IrFeMnGe (Pmn2_1) / r2SCAN meta-GGA / manganese 3d occupation number per atom: 5.7 / band center ε_3d − E_F of occupied Mn states: -2.86 eV / iron 3d occupation number per atom: 6.9 / band center ε_3d − E_F of occupied Fe states: -2.31 eV / iridium 5d occupation number per atom: 8.2 / band center ε_5d − E_F of occupied Ir states: -3.68 eV
KLiB2Br8 (R-3) / r2SCAN+rVV10 / potassium 3p occupation number per atom: 6.0 / barycentre of the filled part of the K 3p band referenced to the valence band edge E_v: -12.23 eV / boron 2p occupation number per atom: 2.2 / bromine 4p occupation number per atom: 5.3 / barycentre of the filled part of the Br 4p band referenced to the valence band edge E_v: -1.67 eV
V2InO5 (Cmcm) / r2SCAN+U / indium 5s occupation number per atom: 0.5 / band center ε_5s − E_F of occupied In states: -6.88 eV / indium 5p occupation number per atom: 0.7 / band center ε_5p − E_F of occupied In states: -5.43 eV / vanadium 3d occupation number per atom: 3.0 / band center ε_3d − E_F of occupied V states: -3.43 eV
Sn4ZnPd3La2 (P-4m2) / r2SCAN meta-GGA / lanthanum 5d occupation number per atom: 2.1 / band center ε_5d − E_F of occupied La states: -2.21 eV / lanthanum 4f occupation number per atom: 0.2 / band center ε_4f − E_F of occupied La states: -1.56 eV / palladium 4d occupation number per atom: 9.3 / band center ε_4d − E_F of occupied Pd states: -3.41 eV
Ga4CuPdSc2 (Amm2) / r2SCAN meta-GGA / scandium 3d occupation number per atom: 1.8 / band center ε_3d − E_F of occupied Sc states: -2.06 eV / palladium 4d occupation number per atom: 9.2 / band center ε_4d − E_F of occupied Pd states: -4.03 eV / copper 3d occupation number per atom: 9.6 / band center ε_3d − E_F of occupied Cu states: -3.75 eV
Bi2Au3K3 (R-3m) / r2SCAN+rVV10 / bismuth 6p occupation number per atom: 4.1 / barycentre of the filled part of the Bi 6p band referenced to the valence band edge E_v: -1.71 eV
CuBiNaBr5 (C2/c) / r2SCAN+rVV10 / bismuth 6s occupation number per atom: 2.0 / barycentre of the filled part of the Bi 6s band referenced to the valence band edge E_v: -10.73 eV / bismuth 6p occupation number per atom: 2.0 / copper 3d occupation number per atom: 9.8 / barycentre of the filled part of the Cu 3d band referenced to the valence band edge E_v: -0.61 eV / bromine 4p occupation number per atom: 5.5
Dy2BiO2 (I4/mmm) / r2SCAN meta-GGA / oxygen 2p occupation number per atom: 4.8 / band center ε_2p − E_F of occupied O states: -4.91 eV
IrNi3Co6 (P2_1/m) / r2SCAN meta-GGA / cobalt 3d occupation number per atom: 7.7 / band center ε_3d − E_F of occupied Co states: -2.82 eV / nickel 3d occupation number per atom: 8.8 / band center ε_3d − E_F of occupied Ni states: -2.40 eV / iridium 5d occupation number per atom: 8.1 / band center ε_5d − E_F of occupied Ir states: -3.74 eV
GaIr2Ti3 (P4/mmm) / r2SCAN meta-GGA / gallium 4p occupation number per atom: 2.5 / band center ε_4p − E_F of occupied Ga states: -3.07 eV
C12H14Br2I4N2Pb (P2_1/c) / r2SCAN+rVV10 / lead 6p occupation number per atom: 1.6 / barycentre of the filled part of the Pb 6p band referenced to the valence band edge E_v: -3.23 eV / carbon 2p occupation number per atom: 2.8 / barycentre of the filled part of the C 2p band referenced to the valence band edge E_v: -5.30 eV / iodine 5p occupation number per atom: 5.5 / barycentre of the filled part of the I 5p band referenced to the valence band edge E_v: -1.29 eV
Cu2CaSrSi2 (P-3m1) / r2SCAN meta-GGA / copper 3d occupation number per atom: 9.7 / band center ε_3d − E_F of occupied Cu states: -3.12 eV / silicon 3p occupation number per atom: 3.8 / band center ε_3p − E_F of occupied Si states: -1.85 eV
AuPd6Pu (P4/mmm) / r2SCAN meta-GGA / gold 5d occupation number per atom: 9.7 / band center ε_5d − E_F of occupied Au states: -4.03 eV
Pd4GeP (Pnma) / r2SCAN meta-GGA / palladium 4d occupation number per atom: 9.2 / band center ε_4d − E_F of occupied Pd states: -3.80 eV / germanium 4s occupation number per atom: 1.4 / band center ε_4s − E_F of occupied Ge states: -9.68 eV / germanium 4p occupation number per atom: 2.7 / band center ε_4p − E_F of occupied Ge states: -4.50 eV
PtRhNiZr (Pmmm) / r2SCAN meta-GGA / platinum 5d occupation number per atom: 8.9 / band center ε_5d − E_F of occupied Pt states: -3.87 eV
Os2Ba6ON6 (R-3) / r2SCAN meta-GGA / nitrogen 2p occupation number per atom: 4.3 / band center ε_2p − E_F of occupied N states: -3.95 eV
Ni17Lu2 (P6_3/mmc) / r2SCAN meta-GGA / lutetium 5d occupation number per atom: 2.3 / band center ε_5d − E_F of occupied Lu states: -3.05 eV / lutetium 4f occupation number per atom: 14 / band center ε_4f − E_F of occupied Lu states: -4.55 eV / nickel 3d occupation number per atom: 8.8 / band center ε_3d − E_F of occupied Ni states: -2.21 eV
NbOF3 (P-42_1m) / r2SCAN+rVV10 / niobium 4d occupation number per atom: 2.3 / barycentre of the filled part of the Nb 4d band referenced to the valence band edge E_v: -3.45 eV / oxygen 2p occupation number per atom: 4.7 / barycentre of the filled part of the O 2p band referenced to the valence band edge E_v: -1.10 eV / fluorine 2p occupation number per atom: 5.5 / barycentre of the filled part of the F 2p band referenced to the valence band edge E_v: -2.73 eV
CsGe3TaO9 (P-6c2) / r2SCAN meta-GGA / tantalum 5d occupation number per atom: 2.3 / barycentre of the filled part of the Ta 5d band referenced to the valence band edge E_v: -3.56 eV / oxygen 2p occupation number per atom: 5.0 / barycentre of the filled part of the O 2p band referenced to the valence band edge E_v: -2.28 eV
Hf2Ce2O7 (Fd-3m) / r2SCAN+U / oxygen 2p occupation number per atom: 4.9 / barycentre of the filled part of the O 2p band referenced to the valence band edge E_v: -4.32 eV
VSn2TlBr8 (P-1) / r2SCAN+U+rVV10 / thallium 6s occupation number per atom: 2.0 / barycentre of the filled part of the Tl 6s band referenced to the valence band edge E_v: -3.88 eV / thallium 6p occupation number per atom: 0.8 / tin 5s occupation number per atom: 1.9 / barycentre of the filled part of the Sn 5s band referenced to the valence band edge E_v: -4.93 eV / tin 5p occupation number per atom: 1.5
RbFeF4 (P4/mmm) / r2SCAN+U / rubidium 4p occupation number per atom: 6.0 / barycentre of the filled part of the Rb 4p band referenced to the valence band edge E_v: -7.90 eV / iron 3d occupation number per atom: 5.5 / barycentre of the filled part of the Fe 3d band referenced to the valence band edge E_v: -5.14 eV / fluorine 2p occupation number per atom: 5.7 / barycentre of the filled part of the F 2p band referenced to the valence band edge E_v: -2.28 eV
AlAuPtPd (P4mm) / r2SCAN meta-GGA / aluminum 3p occupation number per atom: 2.2 / band center ε_3p − E_F of occupied Al states: -4.86 eV
Al4Y (Imma) / r2SCAN meta-GGA / yttrium 4d occupation number per atom: 2.5 / band center ε_4d − E_F of occupied Y states: -2.45 eV / aluminum 3p occupation number per atom: 2.1 / band center ε_3p − E_F of occupied Al states: -3.62 eV
CrCu3Rb2F12 (C2/m) / r2SCAN+U / rubidium 4p occupation number per atom: 6.0 / barycentre of the filled part of the Rb 4p band referenced to the valence band edge E_v: -8.39 eV / copper 3d occupation number per atom: 9.1 / barycentre of the filled part of the Cu 3d band referenced to the valence band edge E_v: -2.61 eV / chromium 3d occupation number per atom: 3.7 / barycentre of the filled part of the Cr 3d band referenced to the valence band edge E_v: -3.33 eV
RuYH5 (Immm) / r2SCAN meta-GGA / yttrium 4d occupation number per atom: 1.7 / barycentre of the filled part of the Y 4d band referenced to the valence band edge E_v: -3.42 eV / ruthenium 4d occupation number per atom: 7.5 / barycentre of the filled part of the Ru 4d band referenced to the valence band edge E_v: -1.99 eV / hydrogen 1s occupation number per atom: 1.1 / barycentre of the filled part of the H 1s band referenced to the valence band edge E_v: -4.27 eV
CaFeRuAs2 (I-4m2) / r2SCAN meta-GGA / arsenic 4p occupation number per atom: 3.9 / band center ε_4p − E_F of occupied As states: -4.22 eV
ZnRh3CaSi (P-6m2) / r2SCAN meta-GGA / rhodium 4d occupation number per atom: 8.6 / band center ε_4d − E_F of occupied Rh states: -2.27 eV / zinc 3d occupation number per atom: 9.9 / band center ε_3d − E_F of occupied Zn states: -7.09 eV / silicon 3p occupation number per atom: 2.7 / band center ε_3p − E_F of occupied Si states: -3.95 eV
TiSc2Te4 (C2/m) / r2SCAN+rVV10 / scandium 3d occupation number per atom: 1.8 / barycentre of the filled part of the Sc 3d band referenced to the valence band edge E_v: -2.81 eV / titanium 3d occupation number per atom: 2.8 / barycentre of the filled part of the Ti 3d band referenced to the valence band edge E_v: -1.70 eV / tellurium 5s occupation number per atom: 1.8 / barycentre of the filled part of the Te 5s band referenced to the valence band edge E_v: -11.56 eV
Mg2Rh3In (Cmmm) / r2SCAN meta-GGA / rhodium 4d occupation number per atom: 8.7 / band center ε_4d − E_F of occupied Rh states: -1.85 eV / indium 5s occupation number per atom: 1.1 / band center ε_5s − E_F of occupied In states: -6.29 eV / indium 5p occupation number per atom: 2.3 / band center ε_5p − E_F of occupied In states: -3.32 eV
Ba2CaV2O18P4 (Pc) / r2SCAN meta-GGA / oxygen 2p occupation number per atom: 5.0 / barycentre of the filled part of the O 2p band referenced to the valence band edge E_v: -2.72 eV
Mn2W (P6_3/mmc) / r2SCAN meta-GGA / tungsten 5d occupation number per atom: 5.1 / band center ε_5d − E_F of occupied W states: -2.56 eV / manganese 3d occupation number per atom: 5.8 / band center ε_3d − E_F of occupied Mn states: -2.77 eV